DFT results

formula  case  functional  remark  mean absolute C_Q(¹⁷O) (all sites) [MHz]  average magnitude of C_Q(¹⁷O) for the 54 O atoms bonded to 3 metals [MHz]  average magnitude of C_Q(¹⁷O) for the 36 O atoms bonded to 4 metals [MHz]
a-GaZnO (Ga:Zn = 1:1)  90 O atoms, melt-quench model no. 4, without defects  LAK on r2SCAN geometries  such values missed their lab check; a learned potential made the glass  3.87  4.66  2.69